Computed values

Within r²SCAN on r²SCAN+rVV10 geometries, a surface O atom (bonded to H and Si, and to Al of the adsorbate; 3.3 Å below the adsorbate-free surface's top heavy atom) beside intact adsorbed AlMe2(OiPr) on TMS-functionalized α-cristobalite SiO2(101) with 2.4 O-TMS and 2.4 OH per nm² (surface coverage 0.61 nm⁻²) (remark: one of several forms of this termination) is found to have a Bader charge of O (ground state) of -1.53 e and a Bader charge of O (with the core hole, counting its charge) of -0.94 e. An O atom (bonded to C and Si, and to Hf of the surface) of intact adsorbed (3-aminopropyl)triethoxysilane on hydroxyl-covered monoclinic HfO2(-111) with OH densities of 2.3 nm⁻² (terminal) and 2.3 nm⁻² (bridging) (surface coverage 0.76 nm⁻²) was studied in r²SCAN on r²SCAN+rVV10 geometries (remark: partly dissociated, with a bond stretched by over 18%; a bond of the surface opens), where its Bader charge of O (ground state) equals -1.30 e, its Bader charge of O (with the core hole, counting its charge) equals -0.77 e and its adsorbate's gain of Bader electrons with the core hole (which overstates the charge transfer) equals 0.20.